Computed values

crystal & symmetry & case & theory & strain component in the direction normal to (11-20) [%] \\
\hline
2H-CuInO2 & P63/mmc & +0.8% biaxial strain in the (11-20) plane & DFT-PBE & -0.764 \\
CaP2Zn2 & P-3m1 & biaxial ε_∥ = +1.5%, (11-20) plane & DFT-PBEsol & -0.697 \\
silver indium telluride & R3m & biaxial ε_∥ = +0.8%, (11-20) plane & DFT-PBE & -0.817 \\
GeSi & R3m & biaxial ε_∥ = +0.5%, (11-20) plane & DFT-PBEsol & -0.235 \\
Fe2InRh3 & P-3m1 & biaxial ε_∥ = -0.5%, (11-20) plane & DFT-PBEsol & 0.473 \\
Zr2NbN3 & P-3m1 & +1.2% biaxial strain in the (11-20) plane & DFT-PBE & -0.862 \\
Al3As3Ga2Sb2 & R3m & biaxial ε_∥ = +3%, (11-20) plane & DFT-PBEsol & -1.713 \\
Cd3Mg4S4Se3 & R3m & -2.4% biaxial strain in the (11-20) plane & DFT-PBEsol & 2.521 \\